[r2SCAN] zinc-blende GaAs (space group F-43m), interstitial Ir, charge -1 (remark: such values missed their lab check, which had only other elements; one k-point can split like atoms by about 0.3 eV): Ga 2p binding energy shift relative to defect-free bulk in the initial-state approximation (single atom 0.5 Å from the defect centre) = -0.48 eV, initial-state ΔEB(Ga 2p), defective minus perfect crystal, for a single atom 3.0 Å from the defect centre (lower signed value of 2 site types there) = -0.69 eV, initial-state Ga 2p core-level binding energy shift relative to the pristine crystal for an atom 3.0 Å from the defect center (higher value of 2 inequivalent site types at that distance) = -0.54 eV, Ga 2p binding energy shift relative to defect-free bulk in the initial-state approximation (single atom 3.1 Å from the defect centre) = -0.48 eV, initial-state Ga 2p BE shift vs. the perfect crystal (avg. of 2 atoms, 5.5 Å from defect center) = -0.23 eV, Ga 2p binding energy shift relative to defect-free bulk in the initial-state approximation (single atom 5.6 Å from the defect centre) = -0.22 eV